DFT results

Q: What does transition-state theory on ωB97M-V//r2SCAN+rVV10 give for the reaction [CHO2]* + Mo(CO)6 → [CHO2]Mo(CO)5* + CO at a full inhibitor layer of HCOOH (bound by HCOOH + OH* → CHO2* + H2O; 4.1 per nm²) on amorphous SiO2 with 4.1 OH per nm² (1.45 nm² cell, gas at 10 Pa) (remark: not checked against measurements; from a constrained structure, not a true saddle; one patch of a glass that a learned potential made; the slab has a lower form; with estimated vibrations)?
A: The log10 of the net rate per site in s⁻¹, ignoring competing reactions (150 °C) is -9.6, the log10 of the net rate per site in s⁻¹, ignoring competing reactions (250 °C) is -7.7 and the log10 of the net rate per site in s⁻¹, ignoring competing reactions (350 °C) is -6.4.

Task: estimate the transition-state theory on rev-vdW-DF2//r2SCAN+rVV10 result for the reaction O-H* + HfCp2Me2 → O-Hf(C5H5)Me2* + CpH (HfCp2Me2 = bis(cyclopentadienyl)dimethylhafnium) at a full inhibitor layer of acetylacetone (enol) (bound by Hacac + OH* → C5H7O2* + H2O; 3.3 per nm²) on OH-terminated amorphous HfO2 (6.7 OH nm⁻²) (1.19 nm² cell, gas at 10 Pa) (remark: not checked against measurements; from a constrained structure, not a true saddle; one patch of a glass that a learned potential made; the final products' energy is unknown; with estimated vibrations).
Answer: log10 of the net rate per site in s⁻¹, ignoring competing reactions (150 °C) -47.8, log10 of the net rate per site in s⁻¹, ignoring competing reactions (250 °C) -39.1 and log10 of the net rate per site in s⁻¹, ignoring competing reactions (350 °C) -33.3

Q: What does transition-state theory on optB88-vdW//r2SCAN+rVV10 give for the reaction Ru(tmm)(CO)3 → Ru(tmm)(CO)2* + CO (Ru(tmm)(CO)3 = tricarbonyl(trimethylenemethane)ruthenium) at a full inhibitor layer of butanethiol (bound by BuSH + OH* → C4H9S* + H2O; 3.0 per nm²), less one molecule per cell, on hydroxylated m-ZrO2(-111) with 4.5 × 10¹⁴ bridging OH/cm² (1.33 nm² cell, gas at 10 Pa) (remark: not checked against measurements; from a constrained structure, not a true saddle; other bonds change too; the constraint may raise the top; with estimated vibrations)?
A: The log10 of the net rate per site in s⁻¹, ignoring competing reactions (150 °C) is -12.2, the log10 of the net rate per site in s⁻¹, ignoring competing reactions (250 °C) is -10.0 and the log10 of the net rate per site in s⁻¹, ignoring competing reactions (350 °C) is -8.5.

Q: What does transition-state theory on HSE06-D3(BJ)//r2SCAN+rVV10 give for the reaction Ge2H6 → GeH2(GeH3)* + H* (opening one of the surface's Si-Ge bonds) on dimerized (100) face of Si0.5Ge0.5 (2×1 reconstruction, every dimer atom singly H-terminated) (1.22 nm² cell, gas at 10 Pa) (remark: r2SCAN+rVV10 missed its lab check on sticking probabilities; one random arrangement of the alloy; with estimated vibrations)?
A: The log10 of the net rate per site in s⁻¹, ignoring competing reactions (150 °C) is -17.6, the log10 of the net rate per site in s⁻¹, ignoring competing reactions (250 °C) is -14.1, the log10 of the net rate per site in s⁻¹, ignoring competing reactions (350 °C) is -11.6 and the log10 of the net rate per site in s⁻¹, ignoring competing reactions (450 °C) is -9.8.

Task: estimate the transition-state theory on r2SCAN+rVV10 result for the reaction [C2H5S]* + HfCl4 → Cl* + [C2H5S]HfCl3 at a full inhibitor layer of ethanethiol (bound by EtSH → C2H5S* + ½ H2; 6.3 per nm²), less one molecule per cell, on bare Ru(0001) (1.57 nm² cell, gas at 10 Pa) (remark: not checked against measurements; no saddle was found; the products lie above the transition state; with estimated vibrations).
Answer: log10 of the net rate per site in s⁻¹, ignoring competing reactions (150 °C) -10.1, log10 of the net rate per site in s⁻¹, ignoring competing reactions (250 °C) -7.0 and log10 of the net rate per site in s⁻¹, ignoring competing reactions (350 °C) -5.0

Q: What does transition-state theory on HSE06-D3(BJ)//r2SCAN+rVV10 give for the reaction PhPO3H2 → C6H6O3P* + H* (by O-H scission; PhPO3H2 = phenylphosphonic acid) on OH-terminated amorphous Al2O3 (7.2 OH nm⁻²) (1.11 nm² cell, gas at 10 Pa) (remark: r2SCAN+rVV10 missed its lab check on sticking probabilities; a lower path may exist; includes a surface proton's move; one patch of a glass that a learned potential made; other bonds change too; the product can fall back, so it assumes a further step that takes 1 s; the slab has a lower form; with estimated vibrations)?
A: The log10 of the net rate per site in s⁻¹, ignoring competing reactions (150 °C) is 0.8, the log10 of the net rate per site in s⁻¹, ignoring competing reactions (250 °C) is 0.9, the log10 of the net rate per site in s⁻¹, ignoring competing reactions (350 °C) is 0.9 and the log10 of the net rate per site in s⁻¹, ignoring competing reactions (450 °C) is 0.9.

Q: What does transition-state theory on HSE06-D3(BJ)//r2SCAN+rVV10 give for the reaction O-H* + Hf(NMe2)4 → O-Hf(NMe2)3* + HNMe2 (Hf(NMe2)4 = tetrakis(dimethylamido)hafnium) on β-phase Si3N4(0001) covered by 6.0 OH and 6.0 NH per nm² (1.50 nm² cell, gas at 10 Pa) (remark: r2SCAN+rVV10 missed its lab check on sticking probabilities; a lower path may exist; the slab has a lower form)?
A: The log10 of the net rate per site in s⁻¹, ignoring competing reactions (150 °C) is 4.1, the log10 of the net rate per site in s⁻¹, ignoring competing reactions (250 °C) is 4.1, the log10 of the net rate per site in s⁻¹, ignoring competing reactions (350 °C) is 4.0 and the log10 of the net rate per site in s⁻¹, ignoring competing reactions (450 °C) is 3.7.

Q: What does transition-state theory on rev-vdW-DF2//r2SCAN+rVV10 give for the reaction O-H* + MoF6 → O-MoF5* + HF on TiN(111), with a full layer of O in the places of the next N, and H on one O in three (0.93 nm² cell, gas at 10 Pa) (remark: this method missed its lab check on sticking probabilities; includes a rearrangement of the surface)?
A: The log10 of the net rate per site in s⁻¹, ignoring competing reactions (150 °C) is 0.7, the log10 of the net rate per site in s⁻¹, ignoring competing reactions (250 °C) is 2.7, the log10 of the net rate per site in s⁻¹, ignoring competing reactions (350 °C) is 2.8 and the log10 of the net rate per site in s⁻¹, ignoring competing reactions (450 °C) is 2.4.